When interstitial C at the coincidence interface of tetragonal MoSi2(110) with Ru(0001) (one solute atom per 1.24 nm², matched at 7:19 surface cells, rotated by 4.2°, Ru strained by 1.6% and 1.3%) is calculated with r²SCAN (remark: not checked against measurements; an idealized interface, with no sites tried inside the Ru; the conductor would break within itself first), the interstitial-solute segregation energy to the MoSi<sub>2</sub> fracture surface from bulk MoSi<sub>2</sub> (negative for favorable segregation) is -4.27 eV. When the gas-phase reaction Al(CH2CHCH2)(CH3)2 → Al(CH3) + CH3CH2CHCH2 is calculated with r2SCAN+rVV10//PBE0-D3(BJ) (remark: not checked against measurements), the molar enthalpy of reaction at 298 K is 194.0 kJ/mol. We ran rev-vdW-DF2//r2SCAN+rVV10 on the removal of one surface atom as SnCl4(g) on initially bare rutile SnO2(110), after replacing 3.1 O per nm² by 2 Cl each (1.29 nm² cell) (remark: not checked against measurements; an upper bound; sensitive to the slab's thickness) and found that its lowest removal energy found among the sites, with any ligands supplied by the surface is 3.94 eV. When tetragonal Au<sub>2</sub>Si<sub>2</sub>Y in I4/mmm, tetragonal is calculated with RPBE + Boltzmann transport (remark: the same calculation in r2SCAN missed its lab check), the phonon-limited electrical resistivity along a at 295 K is 19.8 micro-ohm cm, the ρ<sub>ph</sub> along the c axis at 295 K is 17.7 micro-ohm cm and the direction-averaged phonon-limited resistivity at 295 K is 19.0 micro-ohm cm. When Mo(CH<sub>2</sub>CHCHCH<sub>2</sub>)<sub>3</sub> (g) + 24 N<sub>2</sub>O (g) = Mo (s) + 12 CO<sub>2</sub> (g) + 9 H<sub>2</sub> (g) + 24 N<sub>2</sub> (g) is calculated with RPBE//rev-vdW-DF2 (remark: this method missed its lab check, putting depositions too far uphill), the ΔE<sub>elec</sub> of reaction is -57.79 eV, the Gibbs reaction energy at 200 °C, all gases at 1 bar each is -73.75 eV, the Gibbs reaction energy at 300 °C, all gases at 1 bar each is -76.53 eV and the Gibbs reaction energy at 400 °C, all gases at 1 bar each is -79.38 eV. When the gas-phase reaction e + WH<sub>2</sub>Cl → WHCl + H⁺ + 2e is calculated with B2GP-PLYP-D3(BJ)//ωB97X-D3(BJ) (remark: not checked against measurements), the thermodynamic threshold (T = 0 K) is 16.50 eV. When a surface Cu atom (bonded to H and 9 Cu, and to Al of the adsorbate; 0.1 Å above the adsorbate-free surface's top heavy atom) beside intact adsorbed AlHMe2 on clean (111) surface of copper (coverage 1.14 per nm²) is calculated with r2SCAN ΔSCF on r2SCAN+rVV10 geometries (remark: its lab check passed, but had no case like this), the Cu 2p3/2 BE (vs. E<sub>F</sub>, one-point calibration to experiment) is 933.16 eV, the Cu 2p3/2 relative binding energy (substrate line set to zero) is 0.36 eV, the initial-state part of BE(Cu 2p3/2) − BE(substrate Cu 2p3/2) is 0.57 eV and the final-state contribution to the Cu 2p3/2 core-level shift relative to the substrate peak is -0.21 eV. When gaseous TaI3 (name: tantalum triiodide) is calculated with r2SCAN-D4//ωB97X-D3(BJ) (remark: not checked against measurements; probably a little low, as the bonds to iodine come out too short), the first VDE of the corresponding monoanion is 1.99 eV. When a C atom (in C2H5S; bonded to 2 H, C and S) of the adsorbed product of the step OH* + EtSH → SEt* + H2O on hexagonal La<sub>2</sub>O<sub>3</sub>(0001) hydroxylated to 10.0 OH groups/nm² (coverage 0.83 per nm²) is calculated with HSE06 ΔSCF on r2SCAN+rVV10 geometries (remark: not checked against measurements; one of several forms of this termination; the surface is metastable, as it has a lower form; the product may have lower forms; a little less sure, as it converged slowly), the core-level C 1s binding-energy shift (relative to C bonded to 2 H, C and S in gaseous EtSH) is -2.21 eV. When thermal ALD of Ir on Ir(111) from Ir(EtCp)(chd), then O2, then H2 (doses: 10 Pa for 2 s then 100 Pa for 10 s then 100 Pa for 10 s, with 5 s purges, chd: 1,3-cyclohexadiene) is calculated with a mean-field microkinetic model on rev-vdW-DF2 (worse than guessing on published processes) (remark: this model missed its lab check; the model has no sink for the precursor's carbon, so any that stays limits growth; no growth of Ir; that may be false, as this functional puts deposition too far uphill), the net Ir loading per cycle at T = 100 °C is 0.00 atoms/nm² and the net Ir loading per cycle at T = 200 °C is 0.0051 atoms/nm². We ran r2SCAN+rVV10 on the reaction Si-O + HF → Si-F + H-O of one molecule with one Si-O bond in SiO<sub>2</sub> in a low-density amorphous state (at one 1.63 Å bond picked for a low product, with the attacked Si bonded to 4 O, and the leaving O to 2 Si at an angle of 160° to the bond) (remark: barely checked against measurements; the glass is a bond-switching model; probably about 0.2 eV too low, to judge by coupled cluster on molecules) and found that its saddle-point energy (isolated molecule + pristine glass taken as zero) is 0.54 eV and its activation energy relative to the molecule's lowest-energy state next to the bond is 0.99 eV. When an isolated neutral Y–Ba atom pair (lowest electronic state found, relative to the separate atoms) is calculated with scalar-relativistic CCSD(T) (remark: not checked against measurements), the energy relative to the separated atoms at R = 0.35 Å is 8380.7 eV, the energy relative to the separated atoms at R = 0.4 Å is 5749.9 eV, the energy relative to the separated atoms at R = 0.45 Å is 4128.4 eV, the energy relative to the separated atoms at R = 0.5 Å is 3071.2 eV, the energy relative to the separated atoms at R = 0.6 Å is 1775.0 eV and the energy relative to the separated atoms at R = 0.7 Å is 1042.4 eV. We ran HSE06+rVV10 on r2SCAN+rVV10 geometries on one Ru atom on free-standing pristine monolayer InSe (remark: not checked against measurements; may not be converged) and found that its E<sub>b</sub> for penetration through the sheet, from the most stable site is 2.97 eV. We ran LC-ωPBE-D3(BJ)/SMD//B3LYP-D4 on the breaking of the Hf-O bond in a cluster model of HfO<sub>2</sub>, Hf(OH)<sub>3</sub>-OHf(OH)<sub>3</sub>, on reaction with OH⁻ in the aqueous phase (no further explicit waters, etchant at 1 mol/L, hydrolysis) (remark: this method missed its lab check; the metal has fewer neighbors than in many solids, so may react far more easily than its film; the metal may hold too few waters; with so few waters the separated reactants lie too high, so the etchant seems too reactive; ωB97M-V's barriers on metals are below measured ones; forms with a further bridge, which can be much lower, were left out) and found that its Δ‡G at 25 °C (greatest increase from the reactants or any preceding local minimum) is 100.2 kJ/mol and its common logarithm of the transition-state theory (TST) rate per bond per second in 1 molar etchant at 25 °C is -4.8. We ran RPBE//r2SCAN+rVV10 on the reaction Mg(C5H5)2(g) → MgC5H5* + C5H5* (dissociative adsorption; MgC5H5 goes to the P atom and C5H5 to the In atom) at two bonded surface atoms (bare In and bare P) on clean (110) face of InP (1.47 nm² cell) (remark: not checked against measurements) and found that its ΔE<sub>ads</sub> before reaction (negative if bound) is 0.19 eV and its energy of the product relative to the separated reactants is 0.48 eV. When the gas-phase dissociation AcOnBu⁺ (rearranged) → CH3C(O)OCH2⁺ + nPr (parent molecule: butyl acetate) is calculated with ωB97M-V//ωB97X-D3(BJ) (remark: not checked against measurements), the ΔE of dissociation at 0 K is 2.00 eV. When one Cl2 molecule on free-standing monolayer h-BN with a ten-atom hole (two fused rings) whose 8 rim atoms each carry one H (the relaxed defect's two sides differ, and one is called the upper) is calculated with RPBE-D3(0) on r2SCAN+rVV10 geometries (remark: r2SCAN+rVV10 missed its lab check on the few such cases measured; the molecule can also react with the sheet), the adsorption energy (in its physisorption well on the upper side, negative if bound) is -0.274 eV and the E<sub>ads</sub> at the in-pore minimum (free-gas reference, negative if exothermic) is -0.175 eV. When an O atom (bonded to 1 In and 2 Zn; 3.60 Å from the defect) at interstitial H (charge +1; as a hydroxyl; nearest metals Zn at 2.4 Å, In at 2.7 Å, In at 2.9 Å, Zn at 2.9 Å and In at 2.9 Å) in amorphous InGaZnO4 is calculated with r²SCAN (remark: such values missed their lab check; a learned potential made the glass; includes a lasting rearrangement of the glass), the ¹⁷O quadrupolar coupling constant C_Q is 5.22 MHz and the EFG tensor asymmetry is 0.69. We ran r2SCAN+rVV10 on rev-vdW-DF2 geometries on an ordered monolayer of the carboxylic acid C3H6O2 (R-COOH → RCOO* + ½ H2, R = ethyl) on bare Co(0001) (3.81 molecules per nm², 1 per cell) (remark: not checked against measurements; uncertain by about 0.2 μB) and found that its change in spin moment of the ferromagnetic slab upon adsorption is 0.4 μB per molecule. We ran ωB97M-V/C-PCM//B3LYP-D4 on In-P bond oxidation in an aqueous medium with Br<sub>2</sub> as the oxidizing agent (InP represented by an InCl<sub>2</sub>(H<sub>2</sub>O)-PH<sub>2</sub> cluster) (3 further explicit waters, etchant at 1 mol/L, multistep oxidation) (remark: this method missed its lab check; rough, as its top isn't a saddle; the metal has fewer neighbors than in many solids, so may react far more easily than its film; the metal may hold too few waters; ωB97M-V's barriers on metals are below measured ones) and found that its Δ‡G at 25 °C (greatest increase from the reactants or any preceding local minimum) is 18.5 kJ/mol and its common logarithm of the transition-state theory (TST) rate per bond per second in 1 molar etchant at 25 °C is 9.6. When Mo_2 supported on non-terminated Si(100) with a p(2×2) buckled-dimer structure (lowest form found, unreacted with the surface) is calculated with rev-vdW-DF2 (remark: the same calculation in r2SCAN+rVV10 missed its lab check; may include a change of the surface itself; rests on an intact structure that is metastable against reacting with the surface), the energy gain per atom on clustering of isolated adatoms (positive if clustering is favorable) is 0.12 eV, the energy to remove one atom from the cluster as an isolated adatom is 0.24 eV, the energy per atom above the bulk-metal reference is 1.66 eV and the binding energy per atom relative to free atoms (positive = bound) is 5.10 eV. When [Ca(C<sub>6</sub>H<sub>4</sub>O<sub>2</sub>)(H<sub>2</sub>O)<sub>6</sub>] dissolved in water (capped octahedral, singlet, ligand bound by 1 phenolic O; ligand, in any protonation state: catecholate) is calculated with ωB97M-V/SMD//B3LYP-D4 with no outer waters, the orbital energy of the HOMO is -7.034 eV, the ε<sub>LUMO</sub> (orbital may be diffuse) is 0.487 eV, the continuum-model energy of solvation is -231.7 kJ/mol and the dipole magnitude is 22.95 D. When the reaction Ni(CH2CHCH2)Cp(g) + 2 SiH3Cl(g) → NiSi(s) + 8/5 CpH(g) + SiCl2(g) + 16/5 H2(g) is calculated with ωB97M-V with measured sublimation enthalpies and rev-vdW-DF2's formation energy of the solid (remark: this method missed its lab check), the ΔH<sub>rxn</sub>(298 K) is -0.69 eV. We ran r2SCAN+rVV10 on a W atom (bonded to 6 F, and to O of the surface) of intact adsorbed WF6 on a-Al<sub>2</sub>O<sub>3</sub> functionalized with OH at 7.2 groups/nm² (coverage 0.90 per nm²) (remark: one small patch, and a learned potential made the glass; the surface is metastable, as it has a lower form; a bond of the surface opens) and found that its shortest W-F bond distance is 1.85 angstrom, its longest W–F bond length is 1.91 angstrom, its d(W–O_surf) is 2.13 angstrom and its height above the topmost non-hydrogen atom of the adsorbate-free surface is 0.5 angstrom. We ran HISS on O-vacancy defect near the interface of an amorphous Al<sub>2</sub>O<sub>3</sub> film on amorphous SiO<sub>2</sub> (2.1 Å into the amorphous Al2O3 from interface 1) (remark: one site in one model; a metastable level in HSE06; an unsure charge correction; a lower structure may be missing; the same calculation in HSE06 missed its lab check) and found that its defect level (+2/+1) above E<sub>V</sub> of a-Al<sub>2</sub>O<sub>3</sub> is 5.13 eV. When a (001)-oriented ferroelectric PbTiO<sub>3</sub> film (P4mm) sandwiched between short-circuited iridium-terminated IrAl(001) electrodes (16 cation planes thick, ending in TiO2 below and PbO above, CsCl-type IrAl strained to fit the film, abrupt single-domain model) is calculated with RPBE on r2SCAN+rVV10 geometries (remark: not checked against measurements; the electrode is strained by up to 8.3%; carriers spilled into the film in r2SCAN+rVV10, so barriers and fields reflect a pinned band edge, not the interface; such voltages were far off in lab checks, mostly with the wrong sign), the built-in potential at zero displacement field (top minus bottom electron barrier) is 0.42 V. We ran LAK on r2SCAN geometries on a Zn atom (bonded to 4 O at 1.89 to 2.01 Å) in amorphous In-Ga-Zn oxide (In:Ga:Zn = 1:3:2) (defect-free, quenched sample 5) (remark: such values missed their lab check; a learned potential made the glass) and found that its ⁶⁷Zn quadrupolar coupling constant C_Q is 18.9 MHz. We ran PBE0-D3(BJ)/SMD//B3LYP-D4 on the aqueous cleavage of the Si-C bond of SiF3-CH3 (a cluster model of a low-k organosilicate) by HF with H3O⁺ (3 further explicit waters, etchant at 1 mol/L, its parts already together, associative path) (remark: this method missed its lab check) and found that its free energy of the pre-reaction complex with respect to the isolated reactants at 25 °C is 31.5 kJ/mol, its Gibbs free energy of the first transition state (Si-F bond formation) relative to the separated reactants at 25 °C is 57.8 kJ/mol, its ΔG(INT) vs. separated reactants (adduct, 25 °C) is 51.9 kJ/mol, its Gibbs energy of the second transition state relative to the separated reactants (Si-O forms, Si-C breaks and H transfer, 25 °C) is 152.6 kJ/mol and its G(product complex) − G(separated reactants) at 25 °C is -32.9 kJ/mol. We ran r2SCAN+rVV10 on wurtzite AlN with 16.7% Zn and 16.7% Si on the cation sublattice (stress-free, one quasi-random Al32Zn8Si8N48 cell, uniform polarization reversal through the layered hexagonal structure) (remark: not checked against measurements) and found that its switching barrier E<sub>b</sub> is 332.2 meV per formula unit, its end-point energy difference of the switching path (final minus initial) at fixed dopant arrangement is 0.0 meV per formula unit and its half the switched polarization along c is 138.1 μC/cm². When the aqueous reaction CH3COOH + In(OH)2(OIn(OH)2(H2O))(H2O) → In(OH)2(OC(O)(CH3))(H2O) + In(OH)3(H2O) (undissociated molecules at 1 mol/L in pure water, no explicit solvent) is calculated with LC-ωPBE-D3(BJ)/SMD//B3LYP-D4 (remark: checked against only a few measurements), the Δ<sub>r</sub>G(25 °C) is 8.7 kJ/mol. When vacancy-mediated tin diffusion in hexagonal Ti<sub>5</sub>Si<sub>3</sub> (pentatitanium trisilicide) in P6<sub>3</sub>/mcm, hexagonal (on Ti's site, paired with a vacancy of Ti) is calculated with RPBE on r2SCAN geometries (remark: not checked against measurements; an upper bound; activation energies built on it missed their lab check), the activation energy for migration in the [001] direction is 2.36 eV, the upper bound on the barrier to 3D long-range migration, E<sub>m</sub> is 3.30 eV and the highest transition-state energy among the impurity hops, referenced to the ground-state impurity–vacancy complex is 0.75 eV. We ran RPBE on rescaled r2SCAN geometries on the bound F–vacancy pair, with the vacancy on the Al site, in cubic NiAl (nickel monoaluminide) in Pm-3m, cubic (F next to 2 Al, one Ni atom moved from its own site to a site of Al, including the vacancy's formation, F taken from HF with release of H2, removed Al referred to the pure element) (remark: not checked against measurements) and found that its E<sub>sol</sub> (no ZPE) is 3.26 eV and its dissolution energy with r2SCAN zero-point correction is 3.20 eV.